When monoclinic GeInSb (Cm) is calculated with r2SCAN (remark: doubtful: it includes the strain energy of another functional's geometry), the formation energy is 0.14 eV/atom.
We ran r2SCAN on CsLiCdF6 (P-31c) and found that its volume is 18.1 Å³/atom.